Computed values

According to HSE, In4Sb3Se in Cmmm, No. 65 has a calculated VBM–CBM gap of 0.00 eV.
At the HSE03 level, IrCoNi2Si8 in R-3m, No. 166 (under 6 GPa) shows a mean density of states in a window of roughly ±0.4 eV centred on EF of 0.153 states/eV per atom.
At the PBEsol+SOC level, Co7Au2 in P-31m, No. 162 shows a mean density of states in a window of roughly ±0.2 eV centred on EF of 0.966 states/eV per atom, a largest atomic spin magnetic moment of 1.670 μB and a largest single-atom μ_orb (magnitude) of 0.084 μB.
According to PET-MAD-S 1.6 (machine-learned potential), AuCuIn2Pb4 in P3m1, No. 156 has a heat of formation of 0.03 eV/atom.
According to SevenNet-l3i5 (machine-learned potential), Ba2TaSnO6 in P4/mmm (remark: without LO-TO splitting) has a highest optical phonon frequency at Γ of 520 cm-1.
According to r²SCAN, ScNbCN in P-6m2, No. 187 has an atomic volume of 11.3 Å³/atom.
At the r²SCAN level, Ca2RuCoSn4 in Amm2 (+1.5% biaxial strain in the (001) plane) shows an atomic volume of 22.1 Å³/atom.
At the r²SCAN level, La2Pd3PtAgGa3 in Cm, No. 8 (remark: doubtful: it relaxed to a cell whose proportions differ from the given one's by over 8%) shows an atomic volume of 19.9 Å³/atom.
According to mBJ, LaScO2Se in Cmcm, No. 63 has a calculated minimum direct band gap of 3.029 eV.
At the MS1 level, Ta2Nb2MoP5 in P-6m2, No. 187 (ordered, space group P-6m2, 7% unlike pairs) (remark: doubtful: it includes the strain energy of another functional's geometry) shows an energy relative to the P-6m2 ordering with 13% unlike pairs of -2.636 meV atom⁻¹.
At the TPSS level, ordered Zr0.5Ti0.5S2 in P2/m, No. 10 ((100) plane strained biaxially by +1.5%) shows a calculated minimum direct band gap of 0.741 eV.
At the rev-vdW-DF2 level, SnPt2S2Se4 in P3m1, No. 156 shows an atomic volume of 21.6 Å³/atom.
According to AM05, AuRh7 in Fm-3m, No. 225 has a mean density of states in a window of roughly ±0.2 eV centred on EF of 1.682 states/eV per atom.
According to OFR2, Ni3Cd in I4/mmm, No. 139 (keeping the Ni3Ga lattice) has a mean density of states in a window of roughly ±0.2 eV centred on EF of 1.135 states/eV per atom, a Fermi-surface average of vF of 2.052 10⁵ m/s, a spin polarisation near the Fermi level of -61.60 % and a largest atomic spin magnetic moment of 0.408 μB.
According to RS-DDH, LiAgCrO4 in I-4, No. 82 has a threshold energy for strong absorption (10 per micrometer) of 4.101 eV, a spectral reflectance at 589 nm of 12.14 %, a refractive index at a wavelength of 589 nm of 2.070, an imaginary refractive index (589 nm) of 0.000, a refractive index at a wavelength of 193 nm of 1.977 and an imaginary refractive index (193 nm) of 1.070.
According to r²SCAN, Sc3CuO in Cmcm (-1% uniaxial strain along [100]) has a calculated VBM–CBM gap of 0.00 eV.